TaFePb2O6 in No. 123
functional: DFT-PBEsol
remark: not the ground state
average volume per atom: 12.5 A^3/atom

CaMg2As2 in P-3m1
functional: PET-OMat-S (machine-learned potential)
VRH shear modulus G: 35.25 GPa
E_Hill: 85.35 GPa
elastic stiffness coefficient c11: 99.44 GPa
elastic stiffness coefficient c12: 32.04 GPa
elastic stiffness coefficient c13: 24.42 GPa
elastic stiffness coefficient c33: 84.20 GPa